Computed values

With DFT (PBEsol), we obtain for CaPdPtGe2 (I-4m2) (remark: without LO-TO splitting) a highest zone-center phonon of 238 cm⁻¹.
Calculations on Tl2GeI4 (No. 139) with DFT (r2SCAN) (remark: without LO-TO splitting) yield a highest zone-center phonon of 97 cm⁻¹.
With PET-MAD-S 1.6 (machine-learned potential), we obtain for Mo4GaSiC2 (P-6m2) (remark: without LO-TO splitting) a highest zone-center phonon of 573 cm⁻¹.
Calculations on Na2LiCoH6 (P-3m1) with DFT (PBEsol) (remark: without LO-TO splitting) yield a highest zone-center phonon of 1822 cm⁻¹.